hexagonal Hf4B2BiS (space group #187), spin-orbit: if heavy
functional: Ziman's formula (on r2SCAN's electron-phonon coupling, with PBEsol's spin-orbit correction)
d ln ρe-ph/dT at T = 300 K (r2SCAN, SOC-corrected where applicable): 0.384 % per K

orthorhombic Zr8Ta3SbO26 (space group #30)
functional: r2SCAN meta-GGA
density: 7.32 g/cc
formation energy with respect to competing phases: 1 meV per atom
crystal binding energy relative to isolated atoms: 7.19 eV atom⁻¹

monoclinic AlSi2ON3 (space group #11), temperature: 300, grain: 20, mass of: Al, mass: 9.0
functional: Boltzmann equation in r2SCAN, with Al's mass set to 9
average lattice thermal conductivity at 300 K for a grain size of 20 nm (BTE, r2SCAN, atomic mass of one element modified): 22.02 W/mK

cubic Ba2HfNbO6(110) surface (space group #225)
functional: r2SCAN+rVV10
surface energy σ: 1.72 J/m2

orthorhombic CuSbSe (space group #31)
functional: r2SCAN meta-GGA
bulk modulus: 73 GPa

orthorhombic Bi2SeS2 (space group #62)
functional: r2SCAN+rVV10
formation energy per atom: -0.44 eV atom⁻¹

tetragonal CsRbZnTiO4 (space group #82)
functional: r2SCAN meta-GGA
V/N: 18.0 Å^3/atom

monoclinic GeNb2O6 (space group #15)
functional: r2SCAN+rVV10
density: 5.23 g/cc
formation energy with respect to competing phases: 25 meV per atom
crystal binding energy relative to isolated atoms: 6.40 eV atom⁻¹

hexagonal MoSe2 (space group #186)
functional: r2SCAN+rVV10
bulk modulus: 50 GPa
experiment: MoSe2 (P63/mmc): bulk modulus 45.7 GPa

cubic Si27As4(211) surface (space group #217)
functional: r2SCAN meta-GGA
remark: may be polar
surface energy σ: 1.48 J/m2

orthorhombic Sr2Nb2O7 (space group #46)
functional: r2SCAN meta-GGA
maximum thickness-extensional electromechanical coupling k_t²: 8.5 %
maximum longitudinal piezoelectric strain coefficient: 25.1 pC/N
maximum longitudinal piezoelectric stress coefficient: 4.03 C m⁻²
max. clamped-film piezoelectric constant e31,f: 5.03 C m⁻²
g33,max: 27.7 mV m/N
max. harvester FoM e31,f²/ε: 31.5 GPa

cubic LiBiS2 (space group #227)
functional: G0W0 with spin-orbit coupling
calculated energy band gap: 1.90 eV

hexagonal Ru2Ga2Ge6Te3 (space group #187)
functional: r2SCAN meta-GGA
density: 6.43 g/cc
formation energy with respect to competing phases: 226 meV per atom
crystal binding energy relative to isolated atoms: 3.77 eV atom⁻¹
D(EF): 0.23 per eV per atom

trigonal ZrNb2 (space group #164)
functional: r2SCAN meta-GGA
density: 7.85 g/cc
formation energy with respect to competing phases: 71 meV per atom
crystal binding energy relative to isolated atoms: 6.09 eV atom⁻¹
D(EF): 1.23 per eV per atom

rhombohedral BiInSe2 (space group #166)
functional: r2SCAN+rVV10
formation energy per atom: -0.43 eV atom⁻¹

orthorhombic In16O17 (space group #38)
functional: HSE06 hybrid DFT
calculated energy band gap: 1.10 eV

orthorhombic Tb2Ni6ZnAl8Si (space group #65)
functional: r2SCAN meta-GGA
ρ(300 K): 13.4 uOhm cm

orthorhombic HgAlSbTe (space group #25)
functional: r2SCANh
calculated energy band gap: 0.49 eV

Tm3S4 (space group Cmmm)
functional: r2SCAN meta-GGA
remark: 4f moments left out
net magnetization: 0.00 μ_B/atom

rhombohedral Zr2CdC (space group #166), spin-orbit: if heavy
functional: r2SCAN meta-GGA
r2SCAN resistivity of a square wire of width 8 nm at 300 K, including any spin-orbit correction: 43.7 uOhm cm

tetragonal YNi4Zn8 (space group #139)
functional: r2SCAN meta-GGA
density: 7.89 g/cc
formation energy with respect to competing phases: 15 meV per atom
crystal binding energy relative to isolated atoms: 2.96 eV atom⁻¹
D(EF): 0.50 per eV per atom

monoclinic Zn5Ga12O2N14 (space group #6)
functional: r2SCAN meta-GGA
density: 5.79 g/cc
formation energy with respect to competing phases: 36 meV per atom
crystal binding energy relative to isolated atoms: 4.10 eV atom⁻¹

hexagonal KReN2 (space group #194)
functional: r2SCAN meta-GGA
formation energy per atom: -0.31 eV atom⁻¹

trigonal Sc3ZrH4S2 (space group #156)
functional: r2SCAN meta-GGA
electrical resistivity of a square nanowire 8 nm wide at 300 K (r2SCAN): 33.2 uOhm cm